First-principles data

Ir_Ge in germanium(IV) sulfide (GeS2) in I-42d (with 25% iridium) was studied in r2SCAN+D3(BJ)-ATM, where its calculated widest DOS gap near the Fermi level E_F equals 0.544 eV and its calculated HOMO-LUMO gap equals 0.000 eV. In experiments on undoped GeS2 (amorphous), the optical gap is 3.07 eV (298 K, Tauc gap).